When the (10-10) surface plane of Zn3PdY3Si2 (P-62m) (t_film = 17.6 Å) is calculated with r²SCAN, the average distance from each atom to its closest neighbor is 2.699 angstrom, the film thickness (nucleus to nucleus) is 16.66 angstrom and the minimum interatomic distance is 2.590 angstrom.
We ran GGA-PBEsol on the (110) surface plane of Al3FeSc4 (P4/mmm) (t_film = 6.8 Å) and found that its average distance from each atom to its closest neighbor is 2.788 angstrom, its film thickness (nucleus to nucleus) is 4.634 angstrom and its minimum interatomic distance is 2.500 angstrom.
We ran HSE on the (110) surface plane of Bi2Co2TaSc (Pmn2_1) (t_film = 7.7 Å) and found that its average distance from each atom to its closest neighbor is 2.482 angstrom, its film thickness (nucleus to nucleus) is 7.037 angstrom and its minimum interatomic distance is 2.303 angstrom.
We ran r²SCAN on the (110) surface of Sr2Zn3 (Cmce) (9.9 Å film) and found that its average distance from each atom to its closest neighbor is 2.798 angstrom, its film thickness (nucleus to nucleus) is 9.320 angstrom and its minimum interatomic distance is 2.515 angstrom.